Calculated properties

| formula | system | theory | remark | electronic energy of the reactant complex relative to the separated reactants [kJ/mol] | electronic energy of the first transition state relative to the separated reactants (Si-O forms and H transfer) [kJ/mol] | electronic energy of the intermediate relative to the separated reactants (adduct) [kJ/mol] | electronic energy of the second transition state relative to the separated reactants (Si-H breaks and H transfer) [kJ/mol] | electronic energy of the product complex relative to the separated reactants [kJ/mol] |
|---|---|---|---|---|---|---|---|---|
| attack of water on silicon (modeled by the Si(SiH3)2F-H cluster), aided by NH3(aq), with rupture of the Si–H bond | 3 further explicit waters, etchant at 1 mol/L, associative path | ωB97M-V/SMD//B3LYP-D4 | this method missed its lab check | -39.7 | -29.6 | -53.5 | 0.4 | -97.0 |